{"formula": "SiC", "sg": "F-43m, #216", "case": "S substituting for C at the C core of a 90° Shockley partial, Burgers vector 1/6⟨112⟩, line along ⟨110⟩, glide plane (111), core structure: glide set, with the double-period reconstruction, one defect per 12.3 Å of line", "xc": "DFT (r2SCAN)", "nearest-neighbor distance of S at the dislocation core, charge state +2 [Å]": 2.20, "Löwdin atomic charge of S at the dislocation core (defect charge state +2) [e]": -0.02, "lowest-energy site to core center distance (q = +2) [Å]": 2.5, "excess Voronoi cell volume in the defect-free core at its preferred segregation site (charge state +2) [%]": 7.3}